rhombohedral Sc₂SbS (R3m); rSCAN; DOS within ~0.2 eV of E_F: 0.642 states/eV per atom; Fermi-surface average of v_F: 2.895 10⁵ m/s
tetragonal Zr₄RuCu (P4/mmm); SevenNet-0 (machine-learned potential) (remark: without LO-TO splitting); highest phonon wavenumber at q = 0 (without LO–TO splitting): 144 1/cm
cubic MgHfIrIn (F-43m); DD-r2SCANH; theoretical VBM–CBM gap: 1.2 eV
orthorhombic ScGe (Cmcm), -0.8% biaxial strain in the (001) plane; hybrid DFT (HSE06) (remark: without LO-TO splitting); highest phonon wavenumber at q = 0 (without LO–TO splitting): 274 1/cm